DFT results

We ran r²SCAN on Ti<sub>2</sub>Hf<sub>5</sub>B<sub>2</sub> in P2<sub>1</sub>/m and found that its net magnetic moment μ is 0.0 μB per atom. We ran r²SCAN on NiSbP in Cc and found that its net magnetic moment μ is 0.0 μB per atom. We ran r²SCAN on RuCr<sub>6</sub> in R-3 and found that its net magnetic moment μ is 0.0 μB per atom. When ScSbS<sub>3</sub> in P2<sub>1</sub>/m is calculated with HSE06+D3, the net magnetic moment μ is 0.0 μB per atom. We ran r2SCAN+U on LiNi2Fe2ScO4(BO3)2 in Pbam and found that its net magnetic moment μ is 0.0 μB per atom. We ran r2SCAN+D4 on RhTaGe in Pnma and found that its net magnetic moment μ is 0.0 μB per atom. We ran r2SCAN+rVV10 on GaBi<sub>3</sub>Se<sub>6</sub> in Pm and found that its net magnetic moment μ is 0.0 μB per atom. When Hf4Ta2ReC3N2 in P63/mmc is calculated with r²SCAN, the net magnetic moment μ is 0.0 μB per atom. We ran optB86b-vdW on Mg<sub>2</sub>Ge<sub>2</sub>Te<sub>3</sub> in R-3m and found that its net magnetic moment μ is 0.0 μB per atom. When AlGaAsP in R3m is calculated with r²SCAN, the net magnetic moment μ is 0.0 μB per atom. When Zr2Ga in I4/mcm is calculated with r²SCAN, the net magnetic moment μ is 0.0 μB per atom. We ran r2SCAN+rVV10 on ZrY<sub>2</sub>S<sub>5</sub> in Pnma and found that its net magnetic moment μ is 0.0 μB per atom. When CoFe<sub>3</sub>LuB in P6/mmm is calculated with r²SCAN, the net magnetic moment μ is 0.0 μB per atom. When WNb<sub>3</sub>C<sub>4</sub> in R-3m is calculated with r²SCAN, the net magnetic moment μ is 0.0 μB per atom. We ran r2SCAN+rVV10 on elemental sulfur (S) in P3<sub>1</sub>21 and found that its net magnetic moment μ is 0.0 μB per atom. When Nb<sub>2</sub>FeMnLaCa<sub>2</sub>BaO<sub>12</sub> in Cc is calculated with r2SCANh, the net magnetic moment μ is 0.0 μB per atom. We ran r²SCAN on Y3MgSn2 in P-3m1 and found that its net magnetic moment μ is 0.0 μB per atom. When lithium iron(II) arsenate (LiFeAsO<sub>4</sub>) in I2<sub>1</sub>2<sub>1</sub>2<sub>1</sub> is calculated with r2SCAN+U, the net magnetic moment μ is 0.0 μB per atom. When Bi4O2(SO4)S3 in C2 is calculated with r2SCAN+rVV10, the net magnetic moment μ is 0.0 μB per atom. When Y<sub>2</sub>SbO<sub>5</sub> in C2 is calculated with r2SCAN+rVV10, the net magnetic moment μ is 0.0 μB per atom. We ran r2SCAN+rVV10 on B2 barium monotelluride and found that its net magnetic moment μ is 0.0 μB per atom. We ran r²SCAN on Ni<sub>9</sub>Ca<sub>5</sub> in R3m and found that its net magnetic moment μ is 0.1 μB per atom. When MgMn3Al2Ge2 in P-4m2 is calculated with r²SCAN, the net magnetic moment μ is 0.5 μB per atom. We ran r2SCAN+rVV10 on AlSiTe<sub>3</sub> in P-31m and found that its net magnetic moment μ is 0.0 μB per atom.